hexagonal Ba2Li2CS in P-6m2, (11-20) surface, film 4.1 angstroms in thickness by DFT (PBEsol) → surface energy per unit area 0.39 J/m2
rhombohedral AgAl6 in R-3, (11-20) surface, film 3.8 angstroms in thickness by DFT (PBE) (remark: doubtful: it includes the strain energy of another functional's geometry) → surface energy per unit area 0.88 J/m2